Computed values

A Sb-on-Al substitution (SbAl) in w-aluminum nitride (charge +2) was studied in r2SCAN + T-matrix (remark: not checked against measurements; the defect's scattering is probably a little low; a charged defect's resonance can depend on the cell's size), where its lowest-lying phonon scattering resonance frequency, phase-shift derived, sharp or broad equals 4.3 THz.

Interstitial Ag (Ag$_{i}$) in diamond cubic silicon [Fd$\bar{3}$m] (charge +1) was studied in PBEsol (partly with r2SCAN force constants) + T-matrix (remark: not checked against measurements), where its lowest-lying phonon scattering resonance frequency, phase-shift derived, sharp or broad equals 2.0 THz.

Within HSE06 (partly with r2SCAN force constants) + T-matrix, an In-on-Si substitution (InSi) in 3C-silicon carbide (charge -1) (remark: not checked against measurements; the defect's scattering is probably a little low; a charged defect's resonance can depend on the cell's size; from a small supercell, whose images affect the defect strongly) is found to have a lowest-lying phonon scattering resonance frequency, phase-shift derived, sharp or broad of 4.5 THz.

An In-on-Ga substitution (InGa) in β-gallium oxide [C2/m] (octahedral Ga site, neutral) was studied in HSE06 (partly with r2SCAN force constants) + T-matrix (remark: not checked against measurements), where its lowest-lying phonon scattering resonance frequency, phase-shift derived, sharp or broad equals 3.2 THz.

Within PBEsol (partly with r2SCAN force constants) + T-matrix, Ta on Ga's site in ZnInGaO4 [R3m] (ordered model, charge +2) (remark: not checked against measurements; the defect's scattering is probably a little low; a charged defect's resonance can depend on the cell's size; the real, disordered material conducts heat much less well) is found to have a lowest-lying phonon scattering resonance frequency, phase-shift derived, sharp or broad of 2.9 THz.

Within HSE06 (partly with r2SCAN force constants) + T-matrix, interstitial Cu in zinc-blende InP [F-43m] (charge +1) (remark: not checked against measurements; the defect's scattering is probably a little low; a charged defect's resonance can depend on the cell's size; rough, as it relaxed to another structure than r2SCAN's; that move may be an artifact of one k-point) is found to have a lowest-lying phonon scattering resonance frequency, phase-shift derived, sharp or broad of 1.5 THz.

A vacancy on the Sn sublattice of rutile tin dioxide (charge -4) was studied in PBEsol (partly with r2SCAN force constants) + T-matrix (remark: not checked against measurements; the defect's scattering is probably a little low; a charged defect's resonance can depend on the cell's size; the change in the bonds probably reaches beyond the atoms calculated; a lower structure may have been missed; this charge state may not be the stable one), where its lowest-lying phonon scattering resonance frequency, phase-shift derived, sharp or broad equals 2.2 THz.

Within HSE06 (partly with r2SCAN force constants) + T-matrix, a vacancy on the B sublattice of zinc-blende boron phosphide [F$\bar{4}$3m] (charge -3) (remark: not checked against measurements; from a small supercell, whose images affect the defect strongly; a lower structure may have been missed; this charge state may not be the stable one) is found to have a lowest-lying phonon scattering resonance frequency, phase-shift derived, sharp or broad of 7.0 THz.

A Sn-on-Ge substitution (SnGe) in rutile germanium dioxide [P4$_{2}$/mnm] (neutral) was studied in HSE06 (partly with r2SCAN force constants) + T-matrix (remark: not checked against measurements), where its lowest-lying phonon scattering resonance frequency, phase-shift derived, sharp or broad equals 4.4 THz.

Within r2SCAN + T-matrix, a B substitutional (BGe) in diamond-cubic germanium (charge -1) (remark: not checked against measurements) is found to have a lowest-lying phonon scattering resonance frequency, phase-shift derived, sharp or broad of 3.8 THz.

Interstitial Na (Na$_{i}$) in hexagonal gallium nitride (charge +1) was studied in HSE06 (partly with r2SCAN force constants) + T-matrix (remark: not checked against measurements; the defect's scattering is probably a little low; a charged defect's resonance can depend on the cell's size), where its lowest-lying phonon scattering resonance frequency, phase-shift derived, sharp or broad equals 7.9 THz.

Interstitial Zn in beta-Si3N4 [P63/m] (neutral) was studied in r2SCAN + T-matrix (remark: not checked against measurements; this method makes the pure crystal's conductivity far too high; rough, as an atom is too loosely held to be harmonic), where its lowest-lying phonon scattering resonance frequency, phase-shift derived, sharp or broad equals 0.92 THz.